| Formula | Space group | System | Theory | Remark | Substitution energy [eV] |
|---|---|---|---|---|---|
| Ga3MgCa4 | P4/mmm | Hg substitutional on Ga (Hg_Ga) (site 1 of 3), 1 out of 12 | LDA | doubtful: it includes the strain energy of another functional's geometry | -0.41 |
| InGa4As2Sb3 | R3m | Ge substituting for Sb (site 3 of 3), 1 in 9 | LDA | doubtful: it includes the strain energy of another functional's geometry | 0.55 |
| ordered Sn0.25Ge0.75Se0.25Te0.75 | Pm | In substitutional on Sn (In_Sn), 1 out of 4 | r2SCAN | - | -0.11 |
| bandylite (H4CuBO4Cl) | - | Ge substitutional on B (Ge_B), 1 out of 4 | SevenNet-0 (machine-learned potential) | - | 2.19 |
| PtCo8Nb3 | P3m1 | Ta substitutional on Nb (Ta_Nb) (next to 12 Co, 1 Nb and 3 Pt), 1 out of 9 | r2SCAN | not the ground state; doubtful | -0.12 |
| In3AgP2Te2 | P-4m2 | S substitutional on P (S_P), 1 out of 8 | PBEsol | - | -0.06 |
| Cu2Ni5La5 | C2/m | Sr substitutional on La (Sr_La) (11-fold site), 1 out of 15 | PBEsol | - | 0.88 |
| GaAu2Ba5 | Fmmm | Cu substitutional on Au (Cu_Au), 1 out of 8 | PBEsol | - | 1.53 |
| LaIr4B4 | P42/n | Al substituting for B, 1 in 16 | SG4 | doubtful: it includes the strain energy of another functional's geometry | 0.80 |
| fergusonite NbYO4 | - | Br substitutional on O (Br_O) (4-fold site), 1 out of 16 | LDA | doubtful: it includes the strain energy of another functional's geometry | 5.49 |
| Zn2SiO4-V | Imma | Ag substituting for Zn (site 2 of 3), 1 in 8 | AM05 | doubtful: it includes the strain energy of another functional's geometry | 3.86 |
| Al2GaCa2 | C2/m | Zn substitutional on Ga (Zn_Ga), 1 out of 6 | AM05 | doubtful: it includes the strain energy of another functional's geometry | 0.59 |